Hf9VIr3Si (#194) by r²SCAN (remark: the magnetic order is undecided) => total magnetic moment per atom 0.11 μ_B/atom
PaPS (#65), spin-unpolarized by r2SCAN+rVV10 => enthalpy of formation -1.55 eV per atom
Tl2MoCl6 (#139) by r2SCAN+rVV10 => ρ 5.12 g/cm^3, formation energy ΔE_cp relative to the most competing phases -67 meV per atom, atomization energy per atom 3.34 eV per atom
MnFeCo4P2 (#129) by r²SCAN => calculated bandgap 0.00 eV
K2NaYBi2 (#115) by r2SCAN+rVV10 => average volume per atom 37.2 A^3/atom
Os6GaB3 (#187) by r²SCAN => enthalpy of formation -0.14 eV per atom
Ag2InTaS4 (I-42m) by r2SCAN+rVV10 => calculated bandgap 1.03 eV
Ti2Ta3P3 (#193) by r²SCAN => average volume per atom 14.6 A^3/atom
LaPdGe2 (Cmcm) by r²SCAN => ρ 7.66 g/cm^3, formation energy ΔE_cp relative to the most competing phases -15 meV per atom, atomization energy per atom 4.83 eV per atom, DOS at E_F 0.33 per eV per atom
LuNiSi2 (#63) by r²SCAN => ρ 7.81 g/cm^3, atomization energy per atom 5.39 eV per atom, DOS at E_F 0.32 per eV per atom
Rb2CuCrF6 (#225) by r2SCAN+U => total magnetic moment per atom 0.00 μ_B/atom
NaCrPO4 (#15) by r2SCAN+U+rVV10 => ρ 3.52 g/cm^3
Ba2MgF6 (#139) by r2SCAN0 => calculated bandgap 10.22 eV
Y2NiGe2 (#12) by r²SCAN (remark: the magnetic order is undecided) => maximum local magnetic moment 0.17 μ_B, saturation magnetization 0.07 T, magnitude of the spin polarization at the Fermi level 44 %
CsKPdH2 (#62) by r²SCAN => enthalpy of formation -0.31 eV per atom
KAl9O14 (#14) by r²SCAN => calculated direct gap E_g^dir 5.00 eV
KTiCl3 (#12) by r2SCAN+U => enthalpy of formation -2.03 eV per atom
TaV2C2 (P63/mmc), no spin by r²SCAN => ρ 9.21 g/cm^3, atomization energy per atom 7.05 eV per atom, DOS at E_F 0.659 per eV per atom
silver tantalate (AgTaO3) (#148) by r²SCAN => ρ 8.23 g/cm^3, formation energy ΔE_cp relative to the most competing phases 23 meV per atom, atomization energy per atom 6.08 eV per atom; vs measured: AgTaO3 (perovskite type): density = 9.244 g/cm³ (X-ray cell volume)
Mg2Pd4AlSb (P4/mmm) by r²SCAN => total magnetic moment per atom 0.00 μ_B/atom
TaNCl (#59), compare: mixture by PBEsol => PBEsol equilibrium volume 18.32 A^3/atom, energy of formation ΔE_f (GGA-PBEsol) -1.281 eV per atom
O3-sodium chromite, double counting: following, kelvin: 1200 by PBEsol+DMFT at 1200 K => DMFT magnetic-ion character of the band-edge states (lesser of the two edge values, 0 if there is no gap or a broad band defines it) 79 %
ordered In0.2Al0.8P (#33) by r2SCANh => calculated bandgap 2.68 eV
ordered LuSn1.5Ge0.5 (#51) by r²SCAN => ρ 9.07 g/cm^3, formation energy ΔE_cp relative to the most competing phases 29 meV per atom, atomization energy per atom 4.24 eV per atom, DOS at E_F 0.37 per eV per atom
CrRh2Te4 (#12) by r²SCAN => average volume per atom 23.4 A^3/atom
CaVSi2O6 (#15) by HSE06 => maximum local magnetic moment 2.23 μ_B, saturation magnetization 0.00 T, min(E_non-FM) − E_FM -69 meV per magnetic atom
Li4FePt5 (#187) by r²SCAN => average volume per atom 13.7 A^3/atom
K2OsO2Cl4 (#139) by r²SCAN => ρ 3.44 g/cm^3, formation energy ΔE_cp relative to the most competing phases 14 meV per atom, atomization energy per atom 3.78 eV per atom; vs measured: density = 3.42 g/cm³
SrPt (#63) by PBE => ρ 8.68 g/cm^3, formation energy ΔE_cp relative to the most competing phases 33 meV per atom, atomization energy per atom 4.36 eV per atom, DOS at E_F 0.19 per eV per atom
vanadium oxydifluoride (VOF2) (#129) by r2SCAN+rVV10 => average volume per atom 13.7 A^3/atom
CsPaS3 (R-3m) by r2SCAN+rVV10 => enthalpy of formation -1.80 eV per atom
KCu3NiO6 (#166) by r²SCAN => average volume per atom 15.9 A^3/atom